Computed values

PBEsol run on hexagonal Ru (P63/mmc), randomly distributed I_Ru substitutional defects, 6.2 for every 100 atomic sites of the perfect crystal finished: shortest distance from I to the nearest I = 3.06 Å, shortest distance from I to the nearest Ru = 2.54 Å, shortest distance from Ru to the nearest Ru = 2.53 Å